First-principles data

Formula, Symmetry, Case, Theory, Remark, Result
SrCaMgSi2O7, P21, -, DFT (r2SCAN), -, highest longitudinal piezoelectric constant e 0.45 C/m²; maximum longitudinal piezoelectric coefficient d33* 4.0 pC/N; highest shear-mode piezoelectric charge coefficient 6.7 pC/N; absolute value of the hydrostatic piezoelectric modulus dh 3.8 pC/N; largest longitudinal open-circuit electric field per unit uniaxial stress 52.7 mV m/N; maximum k_t² 1.9 %
C2H4AgN5O5, Cc, holes, HSE06+SOC, "The holes are so heavy that they may hop rather than move in bands, which the calculation assumes", thermopower at 300 K for a doping level of 1e+18 cm⁻³ 727 μV/K; thermopower at 300 K for a doping level of 1e+19 cm⁻³ 528 μV/K; thermopower at 300 K for a doping level of 1e+20 cm⁻³ 333 μV/K; thermopower at 300 K for a doping level of 1e+21 cm⁻³ 152 μV/K
two-layer pseudowollastonite (CaSiO₃), -, -, DFT (r2SCAN), -, Fröhlich coupling constant α for electrons 2.91; electron polaron stabilization energy 174 meV; electron effective mass including polaronic renormalisation 0.88 m₀; average ħω_LO 57 meV
SrAl₂Si₂O₈, P3̄c1, -, DFT (r2SCAN), -, first moment of the normalized strontium partial phonon density of states 118 cm-1; first moment of the normalized aluminum partial phonon density of states 492 cm-1; first moment of the normalized silicon partial phonon density of states 604 cm-1; first moment of the normalized oxygen partial phonon density of states 512 cm-1
Sn₂(PO₄)₂(SO₄), Cc, -, DFT (r2SCAN), has imaginary modes; without LO-TO splitting, top zone-centre optical mode 1256 cm-1
SrCaZnAs₂, Cmc2₁, hole carriers, HSE06+SOC, -, thermopower at 900 K for a doping level of 1e+18 cm⁻³ 595 μV/K; thermopower at 900 K for a doping level of 1e+19 cm⁻³ 400 μV/K; thermopower at 900 K for a doping level of 1e+20 cm⁻³ 219 μV/K; thermopower at 900 K for a doping level of 1e+21 cm⁻³ 91 μV/K
anti-K2NiF4-type Ca₄As₂O, -, n-type carriers, r²SCAN+SOC, -, thermopower at 300 K for a doping level of 1e+18 cm⁻³ -366 μV/K; thermopower at 300 K for a doping level of 1e+19 cm⁻³ -180 μV/K; thermopower at 300 K for a doping level of 1e+20 cm⁻³ -55 μV/K
Nb₂B₃, Cmcm, at 300 K, DFT (r2SCAN), "metallic, and in good metals electrons carry most of the heat; the lattice part leaves out scattering by electrons, so may be too high", "κe (Wiedemann–Franz, 300 K) 62 W/m-K; lattice thermal conductivity (kL) 69 W/m-K; isotopically pure κph 71 W/m-K; lattice thermal conductivity at a grain size of 100 nm 26 W/m-K; lattice thermal diffusivity (D_lat) 25 mm²/s; CV 2.80 MJ/(m³ K); heat-capacity-weighted anharmonic phonon linewidth as a percentage of frequency 0.40"
Cu₂In₂TeS₃, C2, at 300 K, DFT (r2SCAN), -, lattice thermal conductivity (kL) 6.3 W/m-K; isotopically pure κph 6.3 W/m-K; lattice thermal conductivity at a grain size of 100 nm 2.7 W/m-K; lattice thermal diffusivity (D_lat) 3.8 mm²/s; CV 1.66 MJ/(m³ K); heat-capacity-weighted anharmonic phonon linewidth as a percentage of frequency 2.4
B2 RhAl, Pm3̄m, -, DFT (r2SCAN), -, energy of the highest-frequency phonon mode 50 meV
Ca2ScNbO6, P21/c, at 600 K, DFT (r2SCAN), -, lattice thermal conductivity (kL) 2.9 W/m-K; isotopically pure κph 2.9 W/m-K; lattice thermal conductivity at a grain size of 100 nm 2.6 W/m-K; lattice thermal diffusivity (D_lat) 0.90 mm²/s; CV 3.18 MJ/(m³ K); heat-capacity-weighted anharmonic phonon linewidth as a percentage of frequency 5.7
Al2GeO5, Cmcm, at 600 K, DFT (r2SCAN), -, phonon frequency below which 50% of the heat is carried 93 cm-1; phonon frequency below which 90% of the heat is carried 441 cm-1
Fe₆GaSi, P4/mmm, -, DFT (r2SCAN), -, √⟨u²⟩ per Cartesian component for Fe at 298 K 0.068 Å; √⟨u²⟩ per Cartesian component for Ga at 298 K 0.068 Å; √⟨u²⟩ per Cartesian component for Si at 298 K 0.071 Å
HfZrO₄, P2₁, -, DFT (r2SCAN), -, F_vib(50 K) 69 meV per atom; F_vib(100 K) 68 meV per atom; F_vib(200 K) 60 meV per atom; F_vib(298 K) 45 meV per atom; F_vib(600 K) -36 meV per atom; F_vib(1000 K) -200 meV per atom
BaAl₄O₇, Pmn2₁, -, DFT (r2SCAN), -, "maximum TSM electromechanical coupling k² 5.3 %; maximum effective transverse piezoelectric coefficient e31,f 0.54 C/m²; largest piezoelectric energy harvesting (PEH) figure of merit 3.2 GPa"
Cs3Mg2Cl7, I4/mmm, electrons, HSE06+SOC, -, thermopower at 600 K for a doping level of 1e+18 cm⁻³ -481 μV/K; thermopower at 600 K for a doping level of 1e+19 cm⁻³ -286 μV/K; thermopower at 600 K for a doping level of 1e+20 cm⁻³ -115 μV/K